MgPdSn (P6$_{3}$mc, #186) / r2SCAN meta-GGA / width of the hyperbolic energy window 0.00 eV / chroma 6 / perceptual lightness L* 80 / a* (+ red, − green) -2 / CIE b* 5 / smallest eigenvalue of the plasma frequency tensor 6.40 eV